{"formula": "hexagonal Zr(10-10) deposited on tetragonal BaTe2(112)", "xc": "r2SCAN+rVV10", "remark": "this method failed a lab check: work of separation", "work of separation (WoS) [J m⁻²]": 2.22}